Computed values

crystal & space group & functional & total magnetic moment per atom [Bohr magnetons per atom] \\
\hline
Th4SbTe3 & P4/mmm & r2SCAN+rVV10 & 0.00 \\